{"formula": "LiV4O10", "sg": "Pm", "xc": "r²SCAN+U", "ρ_calc [g/cc]": 3.32, "signed distance to the hull of all other phases (positive above) [meV per atom]": 34}
{"formula": "rhombohedral TlNi2SbO6", "sg": "R3", "xc": "r²SCAN+U", "ρ_calc [g/cc]": 7.83, "signed distance to the hull of all other phases (positive above) [meV per atom]": 10}
{"formula": "monoclinic Cu2CdSnSe2S2", "sg": "C2", "xc": "r²SCAN+rVV10", "ρ_calc [g/cc]": 5.36, "signed distance to the hull of all other phases (positive above) [meV per atom]": 18, "cohesive energy of the solid [eV atom⁻¹]": 3.56}
{"formula": "Fe3CrV4O16", "sg": "C2", "xc": "r²SCAN+U", "ρ_calc [g/cc]": 3.90, "signed distance to the hull of all other phases (positive above) [meV per atom]": 13}
{"formula": "monoclinic Li3CuFe2O6", "sg": "C2/m", "xc": "r²SCAN+U", "ρ_calc [g/cc]": 4.51, "signed distance to the hull of all other phases (positive above) [meV per atom]": 24}
{"formula": "monoclinic ScZr5N4", "sg": "C2/m", "xc": "r²SCAN", "ρ_calc [g/cc]": 6.38, "signed distance to the hull of all other phases (positive above) [meV per atom]": 66, "cohesive energy of the solid [eV atom⁻¹]": 6.77, "D(E_F) [per eV per atom]": 0.39}
{"formula": "rhombohedral ZnIn2SnO6", "sg": "R3", "xc": "r²SCAN", "ρ_calc [g/cc]": 7.02, "signed distance to the hull of all other phases (positive above) [meV per atom]": 40, "cohesive energy of the solid [eV atom⁻¹]": 4.43}
{"formula": "orthorhombic CaZnS2", "sg": "Pmn2_1", "xc": "r²SCAN+rVV10", "ρ_calc [g/cc]": 3.37, "signed distance to the hull of all other phases (positive above) [meV per atom]": 137, "cohesive energy of the solid [eV atom⁻¹]": 4.11}
{"formula": "spinel CdSc2S4", "xc": "r²SCAN", "ρ_calc [g/cc]": 3.52, "signed distance to the hull of all other phases (positive above) [meV per atom]": -22, "cohesive energy of the solid [eV atom⁻¹]": 4.80}
{"formula": "AgHg2AlTe4", "sg": "I-42m", "xc": "r²SCAN+rVV10", "ρ_calc [g/cc]": 6.70, "signed distance to the hull of all other phases (positive above) [meV per atom]": 2, "cohesive energy of the solid [eV atom⁻¹]": 2.58}
{"formula": "defect chalcopyrite CdIn2Te4", "sg": "I-4", "xc": "r²SCAN", "ρ_calc [g/cc]": 5.56, "signed distance to the hull of all other phases (positive above) [meV per atom]": -18, "cohesive energy of the solid [eV atom⁻¹]": 2.64, "experimental value": "density 5.9 g/cm³ (defect chalcopyrite)"}
{"formula": "monoclinic La4AgTe3", "sg": "P2/c", "xc": "r²SCAN", "ρ_calc [g/cc]": 6.45, "signed distance to the hull of all other phases (positive above) [meV per atom]": 35, "cohesive energy of the solid [eV atom⁻¹]": 4.58, "D(E_F) [per eV per atom]": 0.84}